* ordered In₀.₂Ga₀.₈N in Cm, #8, neutral missing Ga atom (V_Ga) (site 3 of 4), 30-atom cell, from the pure elements: HSE06 (remark: doubtful: it includes the strain energy of another functional's geometry) E_f 7.73 eV
* Sc₃S₄ in I4/mmm, #139, neutral missing Sc atom (V_Sc) (site 2 of 2), 35-atom cell, Sc-rich: r²SCAN E_f 3.21 eV
* Sc₂Zr₃Zn₂ in R3m, #160, neutral missing Zn atom (V_Zn) (next to 4 Sc, 3 Zn and 4 Zr), 28-atom cell, from the pure elements: PET-OMAD-S (machine-learned potential) E_f 1.52 eV
* Ti6PtIn in Pm-3, neutral In-on-Ti antisite, 32-atom cell, from the pure elements: r²SCAN E_f 0.50 eV
* HfTi₂Ni₂Si₃ in Pm, #6, neutral Ni antisite on the Ti site (Ni_Ti) (9-fold site), 32-atom cell, from the pure elements: HSE06 (remark: doubtful: it includes the strain energy of another functional's geometry) E_f 0.77 eV
* ordered Mg₀.₂₅Hg₀.₇₅Te in Pmn2₁, #31, neutral missing Te atom (V_Te) (site 3 of 3), 32-atom cell, from the pure elements: rVV10 (remark: doubtful: it includes the strain energy of another functional's geometry) E_f 1.02 eV
* RbScIn₂Cl₆ in R3, #146, neutral Sc antisite on the In site (Sc_In) (site 2 of 2), 40-atom cell, from the pure elements: optB88-vdW (remark: doubtful: it includes the strain energy of another functional's geometry) E_f -1.02 eV
* Ru2RhCo3Al6 in Pm, neutral Co vacancy (site 1 of 3), 36-atom cell, from the pure elements: r2SCAN+rVV10 (remark: doubtful: it includes the strain energy of another functional's geometry) E_f 1.53 eV
* Pd3SbO8 in R-3m, neutral He interstitial, 24-atom cell, from the pure elements: PBEsol E_f 0.38 eV
* Tl₂Fe₃S₄ in C2/m, #12, neutral missing Tl atom (V_Tl), 36-atom cell, from the pure elements: LDA (remark: doubtful: it includes the strain energy of another functional's geometry) E_f 7.25 eV
* Ta₂NbVN₄ in Pmm2, #25, neutral missing Nb atom (Va_Nb), 32-atom cell, from the pure elements: LDA (remark: doubtful: it includes the strain energy of another functional's geometry) E_f 4.86 eV
* Zr₃C₂S in P6₃/mmc, #194, neutral missing Zr atom (V_Zr) (3-fold site), 48-atom cell, from the pure elements: AM05 (remark: doubtful: it includes the strain energy of another functional's geometry) E_f 5.37 eV